rock salt ZnO with Na on 4.17% of the cation sites and B on 4.17% of the cation sites, stress-free, one quasi-random Zn44Na2B2O48 cell / PBEsol (remark: the same calculation in HSE06 missed its lab check) / theoretical band gap E_g (counting any defect levels) 1.0 eV
HfSSe (S-Hf-Se from the bottom) on HfSe2 bilayer midway between AbC AcB and AbC BaC stacking, stacking notation starts at the bottom, capitals mark anions, common in-plane lattice imposed on the layers / optB86b-vdW (remark: not checked against measurements; sensitive to the choice of valence shells) / total energy minus that of the AbC AcB-stacked structure 11.59 meV per unit cell / vdW gap d_vdW (atomic plane to atomic plane) 3.162 Å
Y_i in amorphous Ru70Ta30, relaxation started from the biggest holes in the network, averaged over sites / r2SCAN (remark: this method missed its lab check; a learned potential made the glass; single hops understate the barrier to diffusion) / minimum migration energy for one hop 1.92 eV
self-trapped holes (a peroxide at charge +2) in amorphous In-Zn oxide (In:Zn = 5:1), on atoms near (within a few Å of) an O site of the highest valence state, which started with In bonds of 2.16, 2.16, 2.25 and 2.49 Å / DD-PBE0 (remark: a learned potential made the glass; not checked against measurements, and a related check on crystals missed; a single hole may be bound too weakly; one site in one model) / charge-state transition level (2+/+) under the CBM 1.12 eV / charge-state transition level (+/0) under the CBM 1.63 eV / charge-state transition level (2+/+) referenced to the VBM 1.54 eV / charge-state transition level (+/0) referenced to the VBM 1.03 eV
reaction SiH4* + F* → SiH3* + HF* on Si-terminated TaSi2(10-12) precovered with 15.7 F per nm², cell cross-section 1.53 nm^2 / rev-vdW-DF2 (remark: this method missed its lab check on clean surfaces' barriers; the surface itself rearranges; the layer rearranges into a lower form than its reference; the layer has a lower arrangement that the search missed; the search may have missed a lower arrangement of the layer; may include a further rebuilding of the surface; a lower path, on which other bonds change too, may exist) / reverse activation energy relative to the separately adsorbed products 1.45 eV
added chlorine atom in amorphous TiN, in one cell, at the highest saddle of the easiest endless path, with nearby atoms Ti 2.23, Ti 2.39, Ti 2.46, Ti 2.54, N 2.55, Ti 2.66, Ti 2.76 Å away, without zero-point energy / r2SCAN (remark: not checked against measurements; one hop may have a higher saddle; the chain of hops may not join up in DFT; for H in metallic glasses such barriers are mostly above the measured ones; a learned potential made the glass) / permeability activation energy E_Φ per atom referenced to Cl2(g) 2.46 eV
clean a-InGaZnO4, band of the rock of CH3 bonded to Al (mixed with the Al-C stretch of CH3 bonded to Al; the 3rd highest in wavenumber of 4 such; one mode per cell) at the reacting site before the step AlMe2* → AlMe* + Me* (earlier: AlMe3 monomer dissociates at its bond to Me), supercell cross-section 1.2 nm² / PBEsol (remark: not checked against measurements; one small patch, and a learned potential made the glass) / integrated IR absorption intensity per cell, polarised along the surface normal 1.2 km/mol
an extra Al atom in amorphous As2Se3, charge +3, Fermi level at mid-gap, mean over cells' lowest sites / HSE06 on r2SCAN geometries (remark: not checked against measurements; a learned potential made the glass; the guest binds to a flaw of the glass in some cells) / solution energy relative to an isolated Al atom -3.59 eV
α-quartz SiO2(0001) with 9.7 geminal silanols per nm², then modified (added HCl: 4.2 per nm²), recoil ejection of Cl from the surface, kick along the outward normal to the Cl atom, which has no covalent bonds to the surface and lies 1.03 Å below the highest atom, 1.44 nm² cell at 0 K / RPBE on r2SCAN geometries (remark: not checked against measurements; it's an ion on the surface but leaves neutral, so this includes moving an electron) / unrelaxed binding energy of Cl (cost of removal as a neutral atom, all atoms fixed) 5.27 eV
one S atom on suspended monolayer hexagonal BN with a single B vacancy, its 3 rim atoms substituted with O / r2SCAN+rVV10 (remark: r2SCAN+rVV10 missed the one such barrier measured; bonds of the sheet break open) / transition-state energy for permeation relative to the free atom 1.75 eV / E_TS for crossing the sheet vs an adatom on the pristine sheet 2.49 eV
beta-gallium oxide, Sr-on-Ga substitution (Sr_Ga), 1×10²⁰ defects per cm³ on octahedral gallium sites, each of charge -1, ignoring scattering by free electrons and holes, mean over crystal directions / PBEsol (partly with r2SCAN force constants) + T-matrix and Boltzmann transport (remark: the same calculation in r2SCAN missed its lab check on dopants that give free carriers; the defect's scattering is probably a little low; probably a little high, from the phonon mesh) / suppression of the phonon thermal conductivity at room temperature 25 % / thermal resistivity increment ΔW (300 K) 19 m K/kW
rock salt lead selenide, P-on-Pb substitution (P_Pb) / DD-RSH-CAM / nearest-neighbour distance d_NN of P (neighbour: Se), charge +1 2.31 Å / magnitude of the P displacement from its lattice site for defect charge +1 0.55 Å
bilayer WSSe with the Se–Se interface (S–W–Se/Se–W–S) and AbA BcB stacking, ε_biaxial = -2%, registry given bottom first, anions in caps / HSE06 on r2SCAN+rVV10 geometries (remark: not checked against measurements) / theoretical band gap E_g 2.1 eV
HCOOH adsorbed on Ru(0001) precovered with 1.3 dmbd per nm², 1.59 nm² cell, dmbd: 2,3-dimethylbutadiene / rev-vdW-DF2 (remark: this method missed its lab check on clean surfaces; the clean surface's cell may differ in width) / adsorption energy penalty vs. the clean surface (positive = weaker binding) 0.02 eV
hydroxylated monoclinic HfO2(-111) slab carrying 2.3 bridging and 2.3 terminal OH groups per square nanometer, band of the Hf-O stretch of OH bonded to Hf (one mode per cell) at the reacting site after the step (O)2HfCl2* + H2O → (O)2HfCl(OH)* + HCl (earlier: HfCl4 binds at O-H and loses Cl as HCl, then the grafted group loses Cl as HCl to another O-H), supercell cross-section 1.3 nm² / r2SCAN+rVV10 (remark: the product may have lower forms) / mean bond distance of the stretching bonds 2.031 Å / bond-projected interatomic force constant in Cartesian coordinates 13.0 eV/Å²
2H-MoSe2 (P63/mmc), interstitial Pt / DD-RSH-CAM (remark: this charge state isn't settled) / nearest-neighbour distance d_NN of Pt (neighbour: Se), charge +1 2.32 Å
bare (111)-oriented platinum surface, ordered monolayer of the phosphonic acid C10H6F17O3P (R-PO(OH)2 → RPO3* + H2, R = 1H,1H,2H,2H-perfluorodecyl), coverage 3 molecules nm⁻², 1 per surface cell / optB88-vdW on rev-vdW-DF2 geometries (remark: not checked against measurements; noisy by about 0.05 eV) / work function of the surface without the monolayer 5.99 eV
Al2SbAs (P-4m2, #115), C-on-As substitution (C_As), alloy with an ordered atomic arrangement / DD-RSH-CAM (remark: this method missed its lab check) / highest thermodynamically stable charge state 0.00 e / lowest stable charge state q -1 e
germanium, complex formed by a substitutional N atom and a substitutional C atom (N_Ge–C_Ge), at the measured lattice, charge -3, C1 symmetry, local vibrational mode: the highest of 5, mainly a stretch of C-N / RPBE / harmonic mode frequency ω (64-site supercell, Brillouin zone sampled at one point) 1621 cm^-1
aqueous cleavage of the Si-H bond of Si(OSiH3)(SiH3)2-H (a cluster model of silicon's native oxide) by HF with H3O⁺, with 3 extra water molecules treated explicitly, 1 mol L⁻¹ preassembled etchant, via an associative pathway / PBE0-D3(BJ)/SMD//B3LYP-D4 (remark: this method missed its lab check) / G_rel of the reactant complex (RC) at 25 °C, with the infinitely separated reactants set to zero 28.5 kJ mol⁻¹ / ΔG‡(TS1) relative to separated reactants (Si–F formation + 2 H transfers, 25 °C) 63.1 kJ mol⁻¹ / G_rel of the 1st intermediate (adduct, T = 25 °C, referenced to separated reactants) 56.9 kJ mol⁻¹ / ΔG of TS2 vs. separated reactants (H transfer, 25 °C) 61.3 kJ mol⁻¹ / ΔG(IM2) relative to isolated reactants (adduct, T = 25 °C) 60.5 kJ mol⁻¹ / ΔG(TS3) vs. separated reactants, Si–H bond breaking with H transfer, T = 25 °C 80.6 kJ mol⁻¹
atomic N adsorbed on Mo(110) precovered with 1.1 PhMe per nm², 1.75 nm² cell / r2SCAN+rVV10//rev-vdW-DF2 (remark: the same calculation in rev-vdW-DF2 missed its lab check on clean surfaces) / ΔE_form (ref. NH3(g) and H2(g)) -1.01 eV
indium phosphide, complex formed by interstitial H and a Cd-on-In substitution (H_i–Cd_In), charge 0, atom: P with 1 Cd at 2.48 Å and 3 In at 2.54 to 2.55 Å, 2.5 Å from the defect / r2SCAN ΔSCF (remark: such values missed their lab check, which had only other elements; one k-point can split like atoms by about 0.3 eV) / P 2p core-level binding energy shift from the defect-free crystal -0.15 eV / initial-state term of ΔE_B(P 2p) (defective minus perfect crystal) -0.17 eV / final-state relaxation contribution to the P 2p BE shift from the perfect-lattice value 0.02 eV
surface reaction Ti(C6H6)2_ads → Ti(C6H6)_ads + C6H6_ads at the Si/Ti-terminated (0001) surface of Ti5Si3 / rev-vdW-DF2 (remark: this method puts whole depositions too far uphill; the program warned about an electronic state) / surface reaction energy ΔE, each adsorbate in its own cell -1.55 eV
cleavage of Si2H6* to 2 SiH3* on Si-terminated Mo3Si(110) at 3.7 PF3 nm⁻² precoverage, cell cross-section 1.35 nm^2 / harmonic transition-state theory on RPBE//rev-vdW-DF2 (remark: the layer rearranges into a higher form than its reference, and a lower one may exist; the saddle is mainly another motion than the bond's breaking; the reactant is unbound in this method, so this means little) / log10 of the rate constant of the forward reaction in s⁻¹ at 200 °C 9.4 / log10 of the rate constant of the forward reaction in s⁻¹ at 300 °C 9.9 / log10 of the rate constant of the forward reaction in s⁻¹ at 400 °C 10.2
the reaction Ti(CH3)2Cp2* → Ti(cyclo[CCHCHCHCH])(CH3)2(Cp)* + H* on Si-terminated C54-TiSi2(111) precovered with 8.8 Si per nm², 1.82 nm² cell / harmonic transition-state theory on rev-vdW-DF2 (remark: this method missed its lab check on clean surfaces' barriers; a pose with a barely broken bond is lower; an adsorbed state may be short-lived; the search may have missed a lower arrangement of the layer; may be too fast, as any rise to the separated fragments isn't counted) / log10 of the rate constant of the forward reaction in s⁻¹ at 200 °C 3.9 / log10 of the rate constant of the forward reaction in s⁻¹ at 300 °C 5.4 / log10 of the rate constant of the forward reaction in s⁻¹ at 400 °C 6.4
silicon–hydrogen bond cleavage by the NH2O⁻ ion in water for silicon modeled as a SiH2(SiH3)-H cluster, associative attack at 1 molar etchant, with 3 more water molecules included explicitly / ωB97M-V/C-PCM//B3LYP-D4 (remark: this method missed its lab check) / ΔG‡ at 25 °C (maximum rise in G from the reactants or any prior minimum) 62.8 kJ mol⁻¹ / common logarithm of the transition-state theory (TST) rate per bond per second in 1 molar etchant at 25 °C 1.8
Al(C2H5)3* → Al(C2H5)2* + C2H5* step on a mixed Al/Sc-terminated Al3Sc(111) slab carrying 5.2 co-adsorbed C2H5 per nm² beforehand, cell cross-section 1.16 nm^2 / RPBE//rev-vdW-DF2 (remark: the layer rearranges into a higher form than its reference, and a lower one may exist; it binds differently on the clean surface) / E_TS(covered) − E_TS(clean), both relative to the gas phase 3.74 eV
Al(N(CH3)2)2(EtCp) adsorbed on Al/Ru-terminated RuAl(110) / rev-vdW-DF2 (remark: an adsorbate's ring lies on the surface, and has nearly left its metal) / smallest bond length between Al of the adsorbate and Ru of the surface 2.61 Å / shortest bond from adsorbate Al to surface Al 2.63 Å / smallest bond length between C of the adsorbate and Ru of the surface 2.21 Å / smallest bond length between N of the adsorbate and Ru of the surface 2.28 Å / largest C-C bond length inside the adsorbate 1.53 Å / intramolecular Al–C bond length of the adsorbed species 2.05 Å
InGaZnO4 (R3m) with Sc on 11.1% of the Zn sites (1.4×10²¹ cm⁻³), crystal with Ga and Zn in separate layers, periodic array of neutral dopants, at the undoped r2SCAN lattice, no spin-orbit coupling / HSE06 on r2SCAN geometries (remark: not checked against measurements) / Fermi velocity relative to that of the undoped band, corrected for supercell zone folding 1.02 / retained spectral weight (unfolded band, Fermi surface) 99 % / fraction of the band's weight on scandium at the Fermi surface 0.7 % / contribution of the replaced host atom to the band at the Fermi surface before doping 0.9 %
dimolybdenum carbide (Pbcn, #60), Y-on-Mo substitution (Y_Mo) / optB86b-vdW on r2SCAN geometries (remark: not checked against measurements) / solution energy of Y relative to bulk Y and bulk Mo 0.55 eV
AlH2F adsorbed on Al-terminated Ni2Al3(10-11) / detailed balance with unit sticking on rev-vdW-DF2 (remark: this method missed its lab check on binding energies) / lg(k_des/s⁻¹) at T = 200 °C -6.6 / lg(k_des/s⁻¹) at T = 300 °C -2.5 / lg(k_des/s⁻¹) at T = 400 °C 0.4
reaction 1/4 [Al(CH3)2Cl]2(g) + 1/4 [CuCl]4(g) → Cu(s) + 1/2 AlCl3(g) + CH3(g) / RPBE//rev-vdW-DF2 (remark: this method missed its lab check, putting depositions too far uphill) / reaction energy (electronic) 1.11 eV / Gibbs free energy of reaction at 200 °C and 1 bar partial pressure of each gas 0.38 eV / Gibbs free energy of reaction at 300 °C and 1 bar partial pressure of each gas 0.25 eV / Gibbs free energy of reaction at 400 °C and 1 bar partial pressure of each gas 0.12 eV